compound & system & functional & remark & shortest distance from the molecule's H to the surface's C [Å] & net Bader charge of the adsorbed molecule [e] \\
\hline
Cu2O(100) slab with 5.6 bridge-bonded OH per nm² (native Cu oxide model) & H2O adsorbed on a full inhibitor layer of butanethiol (bound by BuSH + OH* → C4H9S* + H2O; 5.6 per nm²), cell footprint 1.43 nm² & r2SCAN+rVV10 & - & 2.48 & 0.00 \\
a-Al2O3 (7.2 OH/nm²) & H2 adsorbed on a full inhibitor layer of pivalic acid (bound by tBuCOOH + OH* → C5H9O2* + H2O; 3.6 per nm²), cell footprint 1.11 nm² & r2SCAN+rVV10 & one patch of a glass that a learned potential made; the slab has a lower form & 2.97 & 0.00 \\